First-principles data

clean (100) surface of silicon with buckled dimers in a p(2×2) arrangement, one impact of a neutral 25 eV C atom, incident along the normal, aimed at a point 0.1 Å from the highest Si atom, on a line that passes 0.10 Å from Si at the top and 1.82 Å from Si 1.4 Å below the top, slab at 0 K / r2SCAN molecular dynamics (remark: not checked against measurements; one trajectory, not a mean) / outgoing kinetic energy of the scattered carbon projectile 3.98 eV / kinetic energy of reflected carbon normalised to its impact energy (E/E_0) 15.9 % / angle of reflection θ_r of C relative to the normal 24 deg / change in flight direction of the C projectile on reflection 156 deg